B2GP-PLYP-D3(BJ)//ωB97X-D3(BJ) predicts that the gas-phase dissociative electron attachment e⁻ + SiMe2(SH) → SiMe(SH)⁻ + CH3 (remark: not checked against measurements) has a thermochemical threshold energy at 0 K of 1.69 eV.